Computed values

Task: estimate the LDA result for a (001)-oriented orthorhombic MgB4 surface (Pnma, No. 62) (film 14.8 angstroms in thickness).
Answer: electron work function 3.91 eV

Q: What does PBEsol give for a (110)-oriented orthorhombic NiPdCo4 surface (Amm2, No. 38) (film 4.3 angstroms in thickness)?
A: The electron work function is 4.74 eV.

Task: estimate the PBEsol result for a (100)-oriented tetragonal WHfO4 surface (I4_1md, No. 109) (film 10.2 angstroms in thickness).
Answer: electron work function 3.90 eV

Task: estimate the LDA result for a sheet of CoTe (P4/nmm) (3 layers).
Answer: electron work function 4.33 eV

Task: estimate the HSE06 result for a (010)-oriented orthorhombic Ga5NiSc6 surface (Cmmm, No. 65) (film 6.9 angstroms in thickness) (remark: doubtful: the result may have an error that comes from the set-up or the analysis).
Answer: electron work function 4.27 eV

Task: estimate the r2SCAN result for a (010)-oriented orthorhombic Ba3Ge4 surface (Immm, No. 71) (film 12.4 angstroms in thickness).
Answer: electron work function 3.29 eV

Q: What does PBEsol give for the (010) surface of CaAg3Ga3 (P21/m) (4.4 Å film)?
A: The electron work function is 3.96 eV.

Task: estimate the PBEsol result for a (0001)-oriented rhombohedral AlGaP2 surface (R-3m, No. 166) (film 12.9 angstroms in thickness).
Answer: electron work function 4.46 eV

Q: What does HSE03 give for a (100)-oriented orthorhombic NiNbGe surface (Pnma, No. 62) (film 12.5 angstroms in thickness)?
A: The electron work function is 4.76 eV.

Q: What does HSE06 give for a slab model of the (001) surface of Pb8Te (thickness ≈ 10 Å, Sr substituted for the outermost Pb) (remark: doubtful: this k-mesh is coarse for a metal)?
A: The electron work function is 3.35 eV.

Q: What does PBEsol give for a slab model of the (110) surface of ZnRhRuTi (thickness ≈ 8 Å, Ir substituted for the outermost Rh)?
A: The electron work function is 4.77 eV.

Task: estimate the PBEsol result for the (101) surface of Hf4ZrCo5 (P4/mmm) (9.2 Å film).
Answer: electron work function 4.03 eV